Task: estimate the r²SCAN+rVV10 result for NaCaBi (space group Pnma).
Answer: cell volume per atom 30.1 Å^3/atom